Calculated properties

[DD-PBE0 on HSE06 geometries] baddeleyite-type hafnium oxide, N–Sn defect pair (N_O–Sn_Hf), charge 0, spin 1/2, on the O site with 3 Hf at a mean 2.08 Å, about C1 symmetry, nucleus: O with 4 Hf at 2.13 to 2.25 Å, 2.98 Å from the atom with the most spin (remark: this charge is never the stable one): isotropic ¹⁷O HFCC = -4.55 MHz, ¹⁷O anisotropic hfi parameter (A∥ − a)/2 = -2.29 MHz, ¹⁷O quadrupole coupling constant = -0.69 MHz, net spin within the atom's Voronoi cell = 0.013 electrons
[DD-PBE0 on HSE06 geometries] alpha-Al2O3 (R-3c), interstitial Ru, charge -1, spin 1/2, about C1 symmetry, nucleus: O with 4 Al at 1.88 to 2.11 Å and 1 Ru at 2.52 Å, 2.52 Å from the atom with the most spin (remark: this charge is never the stable one): isotropic ¹⁷O HFCC = -31.5 MHz, ¹⁷O anisotropic hfi parameter (A∥ − a)/2 = -3.77 MHz, ¹⁷O quadrupole coupling constant = 2.44 MHz, net spin within the atom's Voronoi cell = 0.030 electrons